Calculated properties

- Ge-I, Ni on a lattice site (Ni(Ge)), charge-state-specific ground-state geometry: HSE06 hybrid DFT (remark: the spin is unsure; a charge isn't stable at this strain) transition level above the valence band top at -2% biaxial strain in the (001) plane in the most favourable orientation (0/-1) -0.007 eV, transition level above the valence band top at +2% biaxial strain in the (001) plane in the most favourable orientation (0/-1) -0.115 eV